DFT results

When a Nb dopant on a Zn site in zinc-blende ZnS (#216) is calculated with HSE06 hybrid DFT, the emission FWHM at room temperature for electron capture in charge state +2 is 0.35 eV.